DFT results

We ran LAK on Pb2SnTiO6 (R3m) and found that its mean atomic volume is 13 Å³/atom.
We ran PBE0 on Hf3GeO8 (P-43m) and found that its calculated lowest direct bandgap is 6.830 eV.
We ran PBE on AuSe2 (Pnnm) (remark: doubtful) and found that its lattice parameter b is 8.062 angstrom.
We ran SevenNet-0 (machine-learned potential) on Hf8C3N3 (Cm) (Cm order with 50% unlike pairs) and found that its ΔH_f is -1.2 eV/atom.
When WTi3CN3 (P3m1) is calculated with r²SCAN, the density of states N(E) averaged over approximately E_F ± 0.2 eV is 0.624 states/eV per atom.
When Ga3Al3As5Sb (P3m1) is calculated with WC (remark: doubtful: it includes the strain energy of another functional's geometry), the ΔH_f is -0.3 eV/atom.
When Li2NbBiO6 (R-3) is calculated with PBE, the ε_s is 45.
We ran r²SCAN on Ba2SrTi3O9 (Cmmm) (+0.8% uniaxial strain along [100]) and found that its a-axis lattice constant is 5.663 angstrom, its lattice parameter b is 16.81 angstrom, its lattice constant c is 3.960 angstrom, its ρ is 5.724 g/cm3, its avg. NN distance r_NN is 2.144 angstrom and its distance from oxygen to the closest atom in its first coordination shell is 1.976 angstrom.
We ran PBE on Ni3Cu3Sn2 (Pmm2) and found that its density of states N(E) averaged over approximately E_F ± 0.2 eV is 0.546 states/eV per atom.
When ferroelectric orthorhombic ZrO2 (-3.6% biaxial strain in the (100) plane) is calculated with PBE (remark: doubtful), the directionally averaged hole effective mass (harmonic mean) is 1.645 m0.
When ordered In0.5Ga0.5N (P3m1) (at 4 GPa) is calculated with PBE, the mean atomic volume is 13 Å³/atom.
We ran PBE on H2TaNbO6 (C2/c) and found that its directionally averaged hole effective mass (harmonic mean) is 1.843 m0.
We ran SevenNet-0 (machine-learned potential) on NaCrTeS4 (P2/m) (-3% uniaxial strain along [010]) and found that its energy relative to the unstrained structure is 2.881 meV atom⁻¹ and its uniaxial tensile stress (negative in compression) is -1.292 GPa.
We ran PBEsol on cubic PbHfO3 (started as Pmmm) (remark: without LO-TO splitting) and found that its highest Γ-point phonon frequency is 580 cm⁻¹.
When HfZrSi2O8 (P2) is calculated with PBE0, the calculated lowest direct bandgap is 6.569 eV.
We ran PET-MAD-S 1.6 (machine-learned potential) on Rb2CaH4 (I4/mmm) (-2% biaxial strain in the (110) plane) (remark: without LO-TO splitting) and found that its highest Γ-point phonon frequency is 1202 cm⁻¹.